Calculated properties

[r2SCAN meta-GGA] baddeleyite-type hafnium oxide, indium–indium defect pair (InHf–InHf), net charge 0 e (remark: such values missed their lab check): initial-state ΔBE(O 1s) vs. defect-free crystal (single atom at r = 1.3 Å from defect center) = -0.02 eV, initial-state ΔBE(O 1s) vs. defect-free crystal (single atom at r = 2.0 Å from defect center) = 2.42 eV, initial-state ΔBE(O 1s) vs. defect-free crystal (single atom at r = 2.4 Å from defect center) = -0.11 eV, initial-state ΔBE(O 1s) vs. defect-free crystal (single atom at r = 2.7 Å from defect center) = 0.01 eV, initial-state ΔBE(O 1s) vs. defect-free crystal (single atom at r = 2.9 Å from defect center) = -0.10 eV, initial-state ΔBE(O 1s) vs. defect-free crystal (single atom at r = 3.0 Å from defect center) = -0.10 eV